DFT results

Task: estimate the Tsu-Esaki tunnelling with the PBEsol/HSE06 barrier and PBEsol band mass result for TaC on a 2.3 nm/0.5 nm HfO₂/SiO₂ gate dielectric (3 O-plane N, 3 contact-plane Ru).
Answer: log10 of the gate leakage J_leak -4.87 A/cm²

Task: estimate the Tsu-Esaki tunnelling with the PBEsol/HSE06 barrier and PBEsol band mass result for TiC/HfO₂ (1.8 nm)/SiO₂ (0.7 nm) gate stack with 3 vacancies in the oxygen plane, 4 vacancies in the contact plane and 3 N plus 1 O in the second plane.
Answer: log10 of the gate leakage J_leak -1.79 A/cm²